Calculated properties

PBE+D3(BJ) gives HfSSe in No. 164 a formation energy per atom of -1.52 eV per atom.
r²SCAN predicts that a neutral As-on-Sn antisite in chalcopyrite CdSnAs2 in I-42d (32-atom cell, from the pure elements) has an E_f of 1.27 eV.
GGA-PBEsol predicts that Co2Ni2GeSi3 in No. 6 has a density of states within about 0.4 eV of the Fermi energy of 0.362 states/eV per atom.
GGA-PBEsol gives the Sb_Te defect (site 4 of 5) in Zn6SeTe5 in No. 156 (doped with 6.67% antimony) a length of lattice vector a of 4.218 Å, a c-axis length of 21.00 Å, a mean dopant–neighbour distance over the 4 closest atoms of 2.567 Å and a relative variation of the volume per atom of -0.267 %.